Calculated properties

crystal & space group & method & number of electrons in occupied 5p states per Te atom & centroid of the occupied Te 5p PDOS (E$_F$ = 0) [eV] \\
\hline
CoHfTe2 & Cmce & r2SCAN+rVV10 & 4.3 & -3.50 \\